Formula, Space group, System, Functional, Remark, Result
NaLuTe2, "R-3m, rhombohedral", -, DFT-PBEsol, -, lowest optical phonon at the zone centre (negative if imaginary) 94.54 cm⁻¹; mean electronic relative permittivity 7.861; mean lattice thermal conductivity at 300 K 1.831 W/(m K); lattice thermal conductivity across the c axis at 300 K 2.205 W/(m K); lattice thermal conductivity along the c axis at 300 K 1.083 W/(m K); mean lattice thermal conductivity at 300 K with a single isotope of each element 1.847 W/(m K)
Ti2C, "P-3m1, trigonal", -, rMS-RPBEl, doubtful: it includes the strain energy of another functional's geometry, energy relative to the Fd-3m structure 43.16 meV/atom
ordered SnS1.5Te0.5, "Pm, monoclinic", -, rVV10, without LO-TO splitting, highest zone-center phonon 279 cm-1
MoAs, "P-6m2, hexagonal", "uniaxial ε_[0001] = -3%, ε_⊥ = 0", DFT-PBEsol, -, resistivity at 300 K 12 μΩ cm
chalcopyrite LiInSe2, -, -, DFT-PBEsol, without LO-TO splitting, highest zone-center phonon 351 cm-1
CoZn2Al6, "P-62m, hexagonal", -, BEEF-vdW, -, volume 15 Å³/atom
Zn2PbO4, "Cmmm, orthorhombic", -, TPSS, -, volume 13 Å³/atom
Y3ScCu4Si4, C2/m, -, DFT-PBEsol, -, density of states within about 0.4 eV of the Fermi level 0.443 states/eV per atom; shear modulus (Hill average) 64.30 GPa; Young's modulus (Hill average) 160.3 GPa; highest zone-centre vibration of the computed cell 356.9 cm⁻¹; Poisson's ratio (Hill average) 0.246; longitudinal speed of sound in a polycrystal 5.946 km/s
NbMo3, "Fm-3m, cubic", -, DFT-PBEsol, -, density of states within about 0.2 eV of the Fermi level 0.528 states/eV per atom; mean Fermi velocity 6.822 10⁵ m/s; shear modulus (Hill average) 111.2 GPa; Young's modulus (Hill average) 291.4 GPa; elastic constant C11 461.0 GPa; elastic constant C12 153.0 GPa
LiO2Cl, "Cmcm, orthorhombic", at p = 1 GPa, HSE06+D3, -, calculated smallest direct gap 5.285 eV
GaAl2BP4, "P3m1, trigonal", -, DFT-r2SCAN, without LO-TO splitting, highest zone-center phonon 700 cm-1
ordered Cd0.75Hg0.25S0.5Se0.5, "R3m, rhombohedral", -, DFT-PBEsol, -, volume 27 Å³/atom